Simulation summary

Compound & Symmetry & System & Functional & Remark & Result \\
\hline
CH3O adsorbed on Ru(0001) precovered with 1.3 (Cp) per nm² & - & 1.59 nm² cell & optB88-vdW//rev-vdW-DF2 & the same calculation in rev-vdW-DF2 missed its lab check on clean surfaces & ΔE$_{f}$ (vs. CH$_{4}$(g), H$_{2}$O(g), H$_{2}$(g)) 0.35 eV \\
orthorhombic Sb$_{2}$Se$_{3}$ & Pnma & B interstitial defect & DFT-HSE06 & a lower state may be missing; this method missed its lab check & most positive thermodynamically stable charge state 3 e; minimum stable charge q$_{min}$ -1 e \\
aqueous Si–C bond cleavage by H2O, assisted by NH$_{3}$, in the low-k organosilicate model cluster Si(OSiH$_{3}$)$_{2}$(OH)-CH$_{3}$ & - & 3 extra explicit H2O, [etchant] = 1 M, associative pathway & ωB97M-V/SMD//B3LYP-D4 & this method missed its lab check & Gibbs free energy of activation ΔG‡ at 25 °C for the greatest climb from the reactants or any previously reached minimum 164.6 kJ mol⁻¹; log10 of the Eyring rate constant per bond (s⁻¹) at 25 °C and 1 M etchant -16.0; common logarithm of the per-bond second-order rate constant k$_{2}$ in L mol⁻¹ s⁻¹ (Eyring theory, 25 °C, infinite dilution) -16.0 \\
OsAl & Pm-3m & Ar trapped at a vacancy of Al, Ar next to 7 Al and 4 Os, one Os atom moved from its own site to a site of Al & DFT-r2SCAN & - & Ar vibrational energy ħω (lowest of three modes, frozen host lattice) 24 meV; energy quantum of the second-highest of the three localised argon vibrations with the host held fixed 24 meV; ħω_max of the three Ar modes (fixed host) 29 meV \\
gas-phase reaction W(CH$_{3}$)$_{6}$ + CH$_{3}$OH → W(CH$_{3}$O)(CH$_{3}$)$_{5}$ + CH$_{4}$ & - & - & ωB97X-D3(BJ) & - & ΔS$_{rxn}$ at 298 K and 1 bar -22.3 J/(mol K); ΔZPE of reaction 1.3 kJ mol⁻¹ \\
ZB AlN containing 8.33% magnesium and 8.33% germanium (cation basis) & - & relaxed lattice parameters and positions (zero stress), one Al$_{40}$Mg$_{4}$Ge$_{4}$N$_{48}$ SQS, no configurational averaging & DFT-PBEsol & not checked against measurements & relative energy with respect to the wurtzite phase 25.3 meV per formula unit \\
bixbyite In$_{2}$O$_{3}$ & - & complex of a Zn-on-In substitution and a Hf-on-In substitution, charge +1, spin 1/2, on the In site with 6 O at a mean 2.19 Å and the In site with 6 O at a mean 2.19 Å, about C1 symmetry, nucleus: O with 1 Zn at 2.06 Å and 3 In at 2.24 to 2.34 Å, 2.6 Å from the atom with the most spin & r2SCAN on HSE06 geometries & a lower, rearranged state exists & eQV_zz/h at the ¹⁷O nucleus -5.80 MHz; net spin within the atom's Voronoi cell 0.319 electrons \\
alpha-Al$_{2}$O$_{3}$ & - & complex of a H interstitial defect and a Zn-on-Al substitution, total magnetization (μB): 0 for q = 0, 1 for q = -1, metastable minimum for q = -1 & HISS & one charge is never the lowest (negative U); such values missed their lab check & ΔE$_{rel}$ at q = 0, initial geometry q = -1 5.05 eV \\
diamond cubic Si & Fd-3m & Mn on Si's site, charge +1, 2 unpaired electrons, no free-carrier scattering, 1e20 defects/cm³ & PBEsol (partly with r2SCAN force constants) + T-matrix and Boltzmann transport & the same calculation in r2SCAN missed its lab check on dopants that give free carriers; leaves out scattering by the defect's spin or reorientation; from a small supercell, whose images affect the defect strongly; sensitive to a small gap between the defect's levels & lattice thermal conductivity κ$_{L}$ at 300 K in the mass-only approximation for defect scattering 104 W/m-K; phonon thermal conductivity at 300 K with defect-induced force-constant changes but no mass difference 71.4 W/m-K \\
hexagonal GaN & - & complex of a missing Ga atom and a S-on-N substitution, charge -2, Cs symmetry, local vibrational mode: the highest of 4, mainly a stretch of Ga-S, in a phonon gap & PBEsol at r2SCAN's lattice & its lab check passed, but had no case like this & harmonic wavenumber ν̃ 386 cm^-1 \\
CH$_{2}$CHC* → CHCHC* + H* on η2-CuAl(001) (Al/Cu-terminated, axis convention b < c < a) & - & - & harmonic transition-state theory on rev-vdW-DF2 & this method missed its lab check on barriers & base-10 logarithm of the forward reaction rate constant in s⁻¹ at 200 °C -0.6; base-10 logarithm of the forward reaction rate constant in s⁻¹ at 300 °C 1.8; base-10 logarithm of the forward reaction rate constant in s⁻¹ at 400 °C 3.5; log10 of the reverse rate coefficient in s⁻¹ per surface site at 300 °C, for unit coverages of the reacting species 5.7 \\
GeTe & R3m & polar rhombohedral structure, in compression along [0001], other stresses relaxed & DFT-r2SCAN & - & E (small strain) 25 GPa \\
clean AlN(10$\bar{1}$0) surface & - & reaction Al(CH3)3(g) → Al(CH3)2* + CH3* (dissociative adsorption; Al(CH3)2 goes to the N atom and CH3 to the Al atom) at two top atoms that face each other across a trough (bare Al and bare N), 1.23 nm² simulation cell & r2SCAN+rVV10 & not checked against measurements & E$_{ads}$ before reaction (negative = bound) -3.02 eV; overall reaction energy, from the separated reactants to the product -3.36 eV \\
4H-SiC (P63mc) with S on 2.78% of the Si sites (1.3×10²¹ cm⁻³) & - & periodic array of neutral dopants, site beside 4 C (hexagonal), at the undoped r2SCAN lattice, site symmetry m, no spin-orbit coupling & TASK on r2SCAN geometries & not checked against measurements; another form is close in energy, and other methods may prefer it & ΔE$_{V}$ on doping (host-core aligned) 0.054 eV; Bloch character retained by the valence band edge 82 %; S character of the VBM 5.2 % \\
ordered Hf$_{0.5}$Zr$_{0.5}$O$_{2}$ & P2$_{1}$ & Ce-on-Zr substitution, ordered alloy & DFT-HSE06 & a further charge may be stable; not checked against measurements & most positive thermodynamically stable charge state 0.00 e \\
gas-phase protolysis Co(acac)2 + CH3CH(CH3)OH → Co(CH3CH(CH3)O)(acac) + Hacac & - & Hacac: acetylacetone (enol), acac: acetylacetonate & collision-limit rate theory on ωB97M-V//ωB97X-D3(BJ) & this method missed its lab check on rates; no saddle was found, and the real rate may be far lower & log₁₀ of the upper-bound fraction of reactive collisions at 100 °C (infinite-pressure limit) -14.9; log₁₀ of the upper-bound fraction of reactive collisions at 200 °C (infinite-pressure limit) -11.5; log₁₀ of the upper-bound fraction of reactive collisions at 300 °C (infinite-pressure limit) -9.3; log₁₀ of the upper-bound fraction of reactive collisions at 400 °C (infinite-pressure limit) -7.7 \\
In-Ga-Zn oxide (amorphous, 2:1:3 metal atomic ratio) & - & O atom (bonded to 2 Ga and 1 Zn at 1.83 to 1.89 Å), defect-free, melt-quenched sample 6 & DFT-r2SCAN & such values missed their lab check; a learned potential made the glass & oxygen-17 quadrupolar coupling C_Q 5.14 MHz; η (EFG) 0.31 \\
bixbyite Y$_{2}$O$_{3}$ & - & complex of a Zr-on-Y substitution and a Hf-on-Y substitution, charge +1, spin 1/2, on the Y site with 6 O at a mean 2.28 Å and the Y site with 6 O at a mean 2.28 Å, about C1 symmetry, nucleus: Y with 6 O at 2.24 to 2.36 Å, 3.83 Å from the atom with the most spin & r2SCAN on HSE06 geometries & - & net spin within the atom's Voronoi cell 0.083 electrons \\
SiH$_{2}$I$_{2}$(a) → SiH$_{2}$I(a) + I(a) on Si-terminated CoSi$_{2}$(111) predosed to a coverage of 5.4 Co atoms/nm² & - & periodic surface cell of 1.12 square nanometres & RPBE//rev-vdW-DF2 & the saddle has no imaginary mode on a rigid slab; the barrier may be too low, as DFT didn't follow the whole path; an earlier saddle may be higher; it binds differently on the clean surface & transition-state destabilisation relative to the clean surface, both energies referenced to the gas (positive = less stable) -2.26 eV \\
the reaction SiH3N(CH3)2* → SiH2N(CH3)2* + H* on Co/Si-terminated CoSi(100) precovered with 3.4 N(CH3)2 per nm² & - & 1.17 nm² cell & harmonic transition-state theory on RPBE//rev-vdW-DF2 & the layer rearranges into a higher form than its reference, and a lower one may exist; it may split as it lands; may be too fast, as any rise to the separated fragments isn't counted; the reactant is unbound in this method, so this means little & base-10 logarithm of the forward reaction rate constant in s⁻¹ at 200 °C 12.4; base-10 logarithm of the forward reaction rate constant in s⁻¹ at 300 °C 12.6; base-10 logarithm of the forward reaction rate constant in s⁻¹ at 400 °C 12.7 \\
amorphous InGaO_x (In/Ga = 1/2) & - & O atom (neighbours Ga at 1.86 Å (which has 5 O), Ga at 1.93 Å (5 O), In at 2.44 Å (6 O); 2.87 Å from the defect) at an O vacancy (charge +2; the missing O was bonded to 1 In and 2 Ga; nearest metals Ga at 2.1 Å, Ga at 2.4 Å, Ga at 2.8 Å, In at 3.2 Å and Ga at 3.4 Å), spectrum broadened by 1 eV, photon energies calibrated using the experimental ZnO peak & LAK with a full core hole on r2SCAN geometries & such values missed their lab check; a learned potential made the glass; includes a lasting rearrangement of the glass & X-ray absorption onset E$_{onset}$ at the O K edge (0.25 Mb criterion) 531.22 eV; intensity-weighted mean energy of the O K-edge absorption (528–548 eV) 538.29 eV; O K-edge NEXAFS peak position (1st of 4) 532.6 eV; O K-edge photoabsorption peak location (no. 2 of 4) 535.9 eV; position of the 3rd of 4 oxygen K-edge X-ray absorption peaks 538.3 eV; O K-edge XAS peak position (4th of 4 peaks) 547.0 eV \\
Mo2C & Pbcn & interstitial S, another low site, S takes a site of C and pushes that atom out, S next to 6 Mo and 1 C, host C displaced off the lattice sites, 0.47 Å from the nearest ideal C site & DFT-r2SCAN & - & net Bader charge of sulfur -1.11 e; S Bader volume 13.9 Å3 \\
reaction SiH3N(CH3)2* → SiH2N(CH3)2* + H* on Si-terminated MnP-type RhSi(011) (axes b < a < c) precovered with 3.8 CH2CHCH2 per nm² & - & periodic surface cell of 1.58 square nanometres & optB88-vdW//rev-vdW-DF2 & the same calculation in rev-vdW-DF2 missed its lab check on clean surfaces' barriers; the layer has a lower arrangement that the search missed; the layer rearranges into a higher form than its reference, and a lower one may exist; any barrier to entering the layer is left out & apparent activation barrier, referenced to the gas-phase reactant -0.80 eV \\
In-doped wurtzite GaN with In on 16.7% of cation sites & - & biaxially strained (-3%) (0001) film, single Ga$_{40}$In$_{8}$N$_{48}$ SQS, coherent polarization reversal through the layered hexagonal phase & DFT (LDA) & not checked against measurements & polarization reversal barrier 666.6 meV per formula unit; energy of the switched state relative to the initial state, with the dopant sites unchanged 0.2 meV per formula unit; switched charge density along c divided by two (P$_{s}$) 144.8 μC/cm2 \\
unpassivated GaAs(110) surface & - & etch step (*AsCl)(*Cl)GaCl2 → the surface without it + GaCl3(g) (GaCl3 leaving; once the site has reacted with 3 Cl2), lateral cell size: 1.35 nm² & RPBE//r2SCAN+rVV10 & not checked against measurements; no saddle was found & E$_{a}$ -0.15 eV; effective barrier (largest energy rise from an earlier to a later state along the pathway, including desorption) 0.00 eV \\
amorphous GaZnO_x (Ga/Zn = 2/1) & - & O atom (bonded to 2 Ga and 1 Zn; 3.53 Å from the defect) at interstitial H (charge -1; as a hydroxyl; nearest metals Zn at 2.3 Å, Ga at 2.4 Å, Zn at 2.9 Å, Ga at 2.9 Å and Ga at 3.1 Å) & HSE06 on r2SCAN geometries & such values missed their lab check; a learned potential made the glass; metals trap two of the electrons; includes a lasting rearrangement of the glass & oxygen-17 quadrupolar coupling C_Q 5.86 MHz \\
amorphous GaZnO_x (Ga/Zn = 1/1) & - & Zn atom (bonded to 4 O; 3.96 Å from the defect) (the lower in coupling of 2 such) at an O vacancy holding one H (charge +1; as H on metal; the missing O was bonded to 3 Ga; nearest metals Ga at 1.9 Å, Ga at 2.4 Å, Ga at 2.8 Å, Zn at 2.9 Å and Zn at 3.4 Å) & DFT-r2SCAN & such values missed their lab check; a learned potential made the glass & ⁶⁷Zn C_Q -17.0 MHz; η (EFG) 0.88 \\
a-HfO$_{2}$-coated a-InGaZn$_{4}$O$_{7}$ & - & O atom (bonded to 2 Zn at 1.95 to 1.97 Å and 1 Hf at 2.06 Å; 3.1 Å from the defect's centre; 0.5 Å into the amorphous InGaZn4O7 from the interface) at an O vacancy (charge 0; 2.7 Å into the amorphous InGaZn4O7 from the interface) in a stack & DFT-HSE06 & one small model of the interface & ground-state intrinsic atomic orbital (IAO) charge on the oxygen atom -1.17 e \\
vanadium silicide VSi$_{2}$ & P6$_{2}$22 & C40 phase, under uniaxial tensile stress along [2$\bar{1}$$\bar{1}$0] & DFT-r2SCAN & run without spin, though a magnetic state lies lower at the highest stress & lowest vibrational frequency of a small supercell strained 15% in tension (rigid translations removed, imaginary shown as negative) 1.96 THz \\
one fluorine atom introduced into the amorphous Ta$_{50}$Si$_{20}$N$_{30}$ structure & - & average over simulation cells, zero-point energy not included & PBEsol on rescaled r2SCAN geometries & not checked against measurements; a most stable site has a host atom moved to another place, and a lower one may have been missed; the glass itself settled at a site, which makes this unsure; for H in metallic glasses such barriers are mostly above the measured ones; a learned potential made the glass & activation energy of the diffusion coefficient 2.53 eV \\
ordered Mg$_{0.5}$Zn$_{0.5}$O & Pmc2$_{1}$ & Ru interstitial defect, ordered alloy & DFT-HSE06 & - & shortest Ru–O bond length, q = +4 1.91 Å; shortest Ru–O bond length, q = +3 2.03 Å; shortest Ru–O bond length, q = +2 2.15 Å; shortest Ru–O bond length, q = 0 1.92 Å \\
amorphous-phase TiSi$_{2}$O$_{6}$ & - & one CH4 molecule, at one cell's bottleneck, in a ring of 3 Ti, 4 Si and 7 O atoms, centred 2.17 Å from the nearest atom of the undisturbed glass, closest contact H to O 2.09 Å & r2SCAN on r2SCAN+rVV10 geometries & not checked against measurements; a learned potential made the glass & gas permeation barrier, taken as the maximum insertion energy along the easiest path through the glass with respect to the free gas 2.18 eV \\